Calculated properties

Compound, Symmetry, Case, Functional, Result
Y-Zn compound Y5Zn, P4/mmm, -, MACE-MPA-0 (machine-learned potential), V/N 29 Å3/atom
Ti4TaCo5, P4/mmm, "(110) surface, 8.2 Å film", GGA-PBEsol, WF 4.2 eV
CdGaAsS, R3m, -, HSE06, calculated width of the largest electronic gap close to EF 1.347 eV; calculated HOMO-LUMO energy gap ΔEHL 1.347 eV
V-Ir-Rh compound V12Ir3Rh, Fm-3, -, r²SCAN, E_form -0.5 eV atom⁻¹